First-principles data

1. Mg3Ir2ZnSi2 (No. 156), neutral missing iridium atom (VIr) (site 2 of 2), 32 atoms/cell: optB86b-vdW (remark: doubtful) density of states within about 0.4 eV of the Fermi level 0.192 states/eV per atom
2. MgSc2Ir (No. 225), hafnium dopant on a scandium site (HfSc), 1 of 16 replaced: r2SCAN density of states within about 0.4 eV of the Fermi level 0.614 states/eV per atom
3. La6InPb2 (No. 189): HSE06 density of states within about 0.4 eV of the Fermi level 1.082 states/eV per atom
4. Ca4Au3Sb (No. 139): HSE06 density of states within about 0.4 eV of the Fermi level 0.381 states/eV per atom
5. SrMg2Pd (No. 63), calcium dopant on a strontium site (CaSr), 1 of 8 replaced: r²SCAN+SOC density of states within about 0.4 eV of the Fermi level 0.523 states/eV per atom
6. Nb2MoCu (P4/mmm), neutral Mo-on-Nb antisite, 32-atom cell: HSE06 density of states within about 0.4 eV of the Fermi level 0.595 states/eV per atom
7. HfRh4Zn2Si (No. 123), arsenic dopant on a silicon site (AsSi), 1 of 4 replaced: r²SCAN+SOC density of states within about 0.4 eV of the Fermi level 0.257 states/eV per atom
8. MgLa2Pd3As4 (C222), Cu substituting for Pd (4-fold site), 1 in 9: r²SCAN+rVV10+SOC density of states within about 0.4 eV of the Fermi level 0.280 states/eV per atom
9. TiCo2Ni3Al4 (No. 99), lead dopant on an aluminum site (PbAl) (site 3 of 4), 1 of 16 replaced: r2SCAN density of states within about 0.4 eV of the Fermi level 0.646 states/eV per atom
10. Sc3RuAl2 (No. 123), nickel dopant on a ruthenium site (NiRu), 1 of 4 replaced: HSE06 density of states within about 0.4 eV of the Fermi level 0.319 states/eV per atom
11. PtAu3 (No. 47): r2SCAN density of states within about 0.4 eV of the Fermi level 0.385 states/eV per atom
12. YAu5 (F-43m), neutral Au vacancy (6-fold site), 24-atom cell: TM density of states within about 0.4 eV of the Fermi level 0.446 states/eV per atom
13. Hf2Ti4In3 (C2/m): HISS density of states within about 0.4 eV of the Fermi level 0.499 states/eV per atom
14. Zr2Ta2WC5 (No. 12), neutral missing carbon atom (VC) (next to 2 Ta and 4 Zr), 30 atoms/cell: r²SCAN+SOC density of states within about 0.4 eV of the Fermi level 0.305 states/eV per atom
15. MnCoSb (No. 225), silicon dopant on an antimony site (SiSb) (site 1 of 2), 1 of 8 replaced: MVS density of states within about 0.4 eV of the Fermi level 0.427 states/eV per atom, spin polarisation near the Fermi level 15.04 %, net spin moment of the cell 31.5 μB, largest spin moment on one atom 3.778 μB
16. CaPd2In7 (No. 139), neutral antisite calcium on the palladium sublattice (CaPd), 30 atoms/cell: PBEsol density of states within about 0.4 eV of the Fermi level 0.389 states/eV per atom
17. Mg3Si2 (No. 127): r2SCAN density of states within about 0.4 eV of the Fermi level 0.263 states/eV per atom
18. Pt3In4 (No. 166): HSE12s density of states within about 0.4 eV of the Fermi level 0.359 states/eV per atom
19. Fe4Co3Ni (Pmmm): r2SCAN density of states within about 0.4 eV of the Fermi level 0.679 states/eV per atom, spin polarisation near the Fermi level -60.29 %, largest spin moment on one atom 3.118 μB
20. TaNb2Ru5 (No. 55): rev-vdW-DF2 density of states within about 0.4 eV of the Fermi level 0.565 states/eV per atom
21. Sn2Si4C3Ge3 (P1): HSE06 density of states within about 0.4 eV of the Fermi level 0.156 states/eV per atom
22. Pt2CuAl (No. 123), rhodium dopant on a copper site (RhCu), 1 of 8 replaced: r²SCAN+D3(BJ)+SOC density of states within about 0.4 eV of the Fermi level 0.319 states/eV per atom
23. Y9In3O2 (P-3m1): HSE06 density of states within about 0.4 eV of the Fermi level 0.705 states/eV per atom
24. V3Co (No. 223), copper dopant on a cobalt site (Cu_Co), 1 of 8 replaced: HSE06 density of states within about 0.4 eV of the Fermi level 0.646 states/eV per atom